Computed values

HSE06 on r²SCAN geometries run on low-density non-crystalline InGaZnO4 (mass density 4.75 g/cm³), Zn atom (bonded to 4 O; 2.70 Å from the defect) at interstitial H (charge +1; as a hydroxyl; nearest metals Ga at 2.4 Å, Zn at 2.5 Å, Zn at 2.7 Å, Zn at 2.7 Å and Zn at 3.2 Å) (remark: such values missed their lab check; a learned potential made the glass) finished: ⁶⁷Zn quadrupole coupling C_Q (eQV_zz/h) = 29.1 MHz
r2SCAN meta-GGA run on amorphous indium gallium zinc oxide with an atomic ratio of In:Ga:Zn = 1:1:2, Zn atom (bonded to 4 O; 3.00 Å from the defect) at interstitial H (charge +1; as a hydroxyl; nearest metals Zn at 2.5 Å, Zn at 2.6 Å, Zn at 2.6 Å, Zn at 2.9 Å and Zn at 3.0 Å) (remark: such values missed their lab check; a learned potential made the glass; includes a lasting rearrangement of the glass) finished: ⁶⁷Zn quadrupole coupling C_Q (eQV_zz/h) = -19.4 MHz, asymmetry parameter of the nuclear quadrupole interaction = 0.21